DFT results

[DFT-r2SCAN] Nd2NF3 (C2/m, #12): electron DOS mass m_de = 5.0 m0, N_C (300 K) = 2.8e+20 cm⁻³, gap to the next-higher conduction band = 0.46 eV, hole effective mass = 2.2 m0, hole DOS mass m_dh = 6.2 m0, effective density of states for holes at T = 300 K = 3.9e+20 cm⁻³